{"compound": "a-HfO2 with 6.7 OH per nm², modified by swapping OH for F at 5.0 per nm²", "system": "recoil ejection of HfF from the surface, outward-normal kick to the whole HfF group incl. shared ligands, 5 Hf-O and 1 F-Hf bonds to the surface, Hf 4.36 Å below the highest atom, 1.19 nm² cell, 0 K, one trajectory, 26.71 eV recoil, departing fragment = kicked atoms plus ligands that stayed on them, minus any that broke away", "method": "r2SCAN molecular dynamics", "remark": "may be off, as the trajectory didn't conserve energy well; a learned potential made the glass", "greatest force pulling the departing fragment back [eV/Å]": 10.83, "rise of the departing fragment at the greatest force [Å]": 7.32}
{"compound": "reaction chd* → cyclo[CH2CHCHCHCHCH]* + H* on Ru(0001) precovered with 1.3 dmpd per nm²", "system": "1.59 nm² cell, chd: 1,3-cyclohexadiene, dmpd: 2,4-dimethylpentadienyl", "method": "harmonic transition-state theory on r2SCAN+rVV10//rev-vdW-DF2", "remark": "the same calculation in rev-vdW-DF2 missed its lab check on clean surfaces' barriers; any barrier to entering the layer is left out; may be too fast, as any rise to the separated fragments isn't counted", "log10 of the reaction probability per collision from the gas (300 °C, if the layer doesn't block it)": 0.0}
{"compound": "aluminum nitride (AlN)", "system": "aluminum-site potassium, total magnetization (μB): 0 for q = +2, 1 for q = +1", "method": "DD-r2SCAN", "remark": "the spin is unsure; may be a broken-symmetry spin state; such barriers missed their lab check, and real ones can be far lower", "classical capture barrier from the configuration-coordinate curves (hole capture at charge +1) [eV]": 0.04, "Marcus capture barrier (hole capture at charge +1) [eV]": 0.03}
{"compound": "trivalent Si center back-bonded to two Si atoms and one O atom near the Si(001)/HfO2 interface", "system": "0.6 Å into the Si from interface 2, the lower (001) face of Si against HfO2, total charge 0, reaction: among the atoms of Si-F + H2O, a step that breaks Si-F, Hf-O, O-Hf, Hf-O and O-H and forms Si-O, O-Hf, O-H, Hf-F and Hf-O", "method": "RPBE", "remark": "one path at one site in one model; a more direct path may be much lower; an end point may not be fully relaxed; the products have a lower arrangement; not checked against measurements", "reverse barrier [eV]": 0.37}
{"compound": "intermetallic ScAl", "space_group": "Pm-3m, cubic", "system": "vacancy-mediated lanthanum diffusion, La substituting for Al together with an Al vacancy as the initial state, whose lowest-energy solute-vacancy complex places La on an Sc site", "method": "optB86b-vdW on r2SCAN geometries", "remark": "not checked against measurements; may not be converged with the cell's size; the host rearranges differently round the pair and the lone vacancy", "solute-vacancy binding energy (positive if they attract) [eV]": 1.06}
{"compound": "amorphous In-Ga oxide (In:Ga = 1:5)", "system": "O atom (bonded to 1 In and 2 Ga at 1.81 to 2.22 Å), defect-free, quenched sample 3", "method": "HSE06 on r2SCAN geometries", "remark": "such values missed their lab check; a learned potential made the glass", "quadrupole coupling C_Q of ¹⁷O [MHz]": -1.63}
{"compound": "single Ti adatom on bare TiN(111), ending in Ti", "method": "r2SCAN+rVV10", "remark": "this method missed its lab check on metal adatoms; the slab's magnetism may be an artefact", "adsorption energy from the free atom (negative if bound) [eV]": -4.416}
{"compound": "an O vacancy with 2 N in place of 2 O beside it near the interface of amorphous SiO2 on amorphous InGaZnO4 (model 2)", "system": "6.6 Å into the amorphous InGaZnO4 from interface 1", "method": "HSE06", "remark": "one site in one model; involves a charge at which two N have bonded as N2 or its anion; this method missed its lab check", "isotropic N-14 hyperfine coupling of the atom with the most spin (charge state +4) [MHz]": 26.5}
{"compound": "near-interfacial V_Al defect containing 2 added H atoms, a-Al2O3 on a-InGaZnO4", "system": "1.8 Å into the a-Al2O3 from interface 1", "method": "HSE06", "remark": "one site in one model; includes a wider rearrangement of the stack; not checked against measurements", "binding energy (positive if bound) relative to 2 separate atoms of interstitial H 5.2 Å into the amorphous Al2O3 (Fermi level at mid-gap of amorphous InGaZnO4) [eV]": 2.56, "binding energy (positive if bound) relative to 2 separate atoms of interstitial H 5.2 Å into the amorphous Al2O3 (Fermi level at the CBM of amorphous InGaZnO4) [eV]": 2.56}
{"compound": "amorphous Ga-Zn-O with Ga:Zn = 1:1", "system": "O atom (bonded to 2 Ga and 1 Zn; 3.44 Å from the defect) at an O vacancy with one H 3.9 Å away (charge -1; as H on metal; the missing O was bonded to 3 Ga; the metals nearest to the vacant site are Ga at 1.3 Å, Ga at 1.5 Å, Zn at 1.8 Å, Zn at 3.2 Å and Zn at 3.3 Å)", "method": "HSE06 on r2SCAN geometries", "remark": "such values missed their lab check; a learned potential made the glass; metals trap two of the electrons", "quadrupole coupling C_Q of ¹⁷O [MHz]": 4.09}
{"compound": "the aqueous cleavage of the Si-P bond of SiH2(OH)-PH2 (a cluster model of phosphorus-doped silicon) by F⁻ with NH4⁺", "system": "3 further explicit waters, etchant at 1 mol/L, its parts already together, associative path", "method": "ωB97M-V/SMD//B3LYP-D4", "remark": "this method missed its lab check", "gas-phase electronic part of the Gibbs energy barrier at 25 °C [kJ/mol]": 0.5, "continuum solvation part of the Gibbs energy barrier at 25 °C [kJ/mol]": -9.5, "zero-point part of the Gibbs energy barrier at 25 °C [kJ/mol]": 4.2, "thermal enthalpy part of the Gibbs energy barrier at 25 °C [kJ/mol]": 0.8, "entropic (-TΔS) part of the Gibbs energy barrier at 25 °C [kJ/mol]": 47.0}
{"compound": "(101) face of α-cristobalite SiO2 carrying 4.9 OCH3 per nm²", "system": "etch step (*O)3Si(OCH3) + HF(g) → (*O)3SiF + CH3OH(g) (HF replacing OCH3), simulation cell of 1.63 nm²", "method": "HSE06-D3(BJ)//r2SCAN+rVV10", "remark": "not checked against measurements", "adsorption energy before reaction (negative if bound) [eV]": -0.45, "reaction energy (from the separated reactants to the separated products) [eV]": -0.25, "reaction energy (from the separated reactants to the adsorbed products, before desorption) [eV]": -0.62, "desorption energy of the gaseous product [eV]": 0.37}